Simulation summary

formula & symmetry & method & result \\
\hline
LuZnSn intermetallic & #194 & r2SCAN & bulk modulus 73 GPa \\
palladium beryllium boride (PdBe3B) & #198 & r2SCAN & formation energy 0.04 eV per atom \\
MgPtSn2 intermetallic & #225 & r2SCAN & density 9.20 g/cm³; cohesive energy 3.56 eV/atom; states at Fermi level 0.34 per eV per atom \\
chromium vanadium fluoride (Cr2VF6) & #5 & PBE+U & calculated band gap 1.87 eV \\
antimony sulfide bromide & #62 & r²SCAN+D4 & formation energy -0.51 eV per atom \\
calcium fluosilicate & #149 & r2SCAN & volume 12.6 Å³ per atom \\
scandium titanium iron silicide (ScTiFe3Si) & #186 & r2SCAN & volume 13.6 Å³ per atom \\
cesium lithium fluoride (Cs3LiF4) & #12 & r2SCAN & formation energy -2.93 eV per atom \\